Calculated properties

At the HSE06 level, Nb on Hf's site next to S on O's site in monoclinic HfO2 (space group P21/c) (charge -1, spin 1, on the O site with 3 Hf at a mean 2.08 Å, about C1 symmetry, nucleus: Hf with 6 O at 2.03 to 2.26 Å and 1 S at 2.53 Å, 3.48 Å from the atom with the most spin) (remark: hardly checked against measurements for such a metal; the isotropic part lacks core polarization) shows a hafnium-177 hyperfine interaction tensor eigenvalue closest to zero of 13.2 MHz, a ¹⁷⁷Hf principal hyperfine coupling constant (middle by magnitude) of 13.6 MHz and a largest-magnitude principal value of the ¹⁷⁷Hf hyperfine tensor of 14.6 MHz.